- cubic In$_{2}$O$_{3}$, N$_{\mathrm{O}}$–H$_{\mathrm{i}}$ complex, charge 0, C1 symmetry: HSE06 at r²SCAN's lattice d(H···O) from the defect H to the closest acceptor it faces 2.001 Å, bond length r(N–H) in the defect centre 1.024 Å
- HfZrO4 (space group Pc), Y on Hf's site next to interstitial H, polar orthorhombic phase, Hf and Zr in alternate (001) planes, charge 0, C1 symmetry, atom: the defect's H, with 1 O, 1 Zr and 1 Hf as neighbours: r²SCAN H...O separation to the closest acceptor toward which the O-H bond is directed 1.97 Å, O···O distance to the nearest acceptor that the O–H bond points toward 2.69 Å, donor–hydrogen–acceptor angle for O–H and the nearest acceptor it faces (O) 129 degrees